Simulation summary

* CuPt-ordered GaAlAs2 in R3m: PBE lowest ω_opt(Γ) (< 0 if imaginary) 67.38 1/cm
* cubic tantalum(IV) carbide, -0.8% biaxial strain in the (001) plane: PBE lowest ω_opt(Γ) (< 0 if imaginary) 522.2 1/cm
* tetragonal NaAlSi in #129, +1.5% uniaxial strain along [001]: vdW-DF-cx lowest ω_opt(Γ) (< 0 if imaginary) 108.8 1/cm
* EuGe2-type CaSi2 in P-3m1, -1.5% biaxial strain in the (11-20) plane: LDA lowest ω_opt(Γ) (< 0 if imaginary) 195.2 1/cm